- hydroxylated m-HfO2(-111) (2.3 terminal OH/nm², 2.3 bridging OH/nm²), reaction [C4H9S]* + MoO2Cl2 → Cl* + [C4H9S]MoO2Cl* at a full inhibitor layer of butanethiol (bound by BuSH + OH* → C4H9S* + H2O; 3.8 per nm²), less one molecule per cell,, supercell area of 1.31 nm²: HSE06-D3(BJ)//r2SCAN+rVV10 (remark: not checked against measurements; from a constrained structure, not a true saddle) transition-state energy relative to the separated reactants -1.41 eV, E_TS − E_IS, with the adsorbed state as initial state (IS) 0.79 eV